DFT results

- initially clean Ru(0001) with 4.0 Cl atoms added per nm², recoil ejection of RuCl from the surface, kick along the outward normal to the group fragment of 1 Ru and 1 Cl as a whole with ligands that it shared with its neighbours, which has 9 Ru-Ru and 2 Cl-Ru bonds to the surface and whose Ru lies 1.95 Å below the highest atom, 0.76 nm² cell at 0 K: r2SCAN ⟨d(Ru-Ru)⟩ to the surface before the kick 2.66 angstrom, mean length of its Cl-Ru bonds to the surface before the kick 2.48 angstrom, Ru-Cl bond distance internal to the group, pre-kick 2.50 angstrom, pre-recoil total Bader charge of the fragment -0.37 e, Bader charge on the kicked Ru atom before the kick 0.09 e, mean partial charge from Bader analysis on the ruthenium attached to it before momentum transfer 0.06 e